Simulation summary

Al3Hf (I4/mmm), free-standing 0.62 nm diameter [100] nanowire, D022 structure, 7 atoms per repeat, as Al5Hf2 / RPBE on rescaled r2SCAN geometries (remark: this method missed its lab check on elements' work functions; run without spin, though it may be magnetic) / work function: 3.53 eV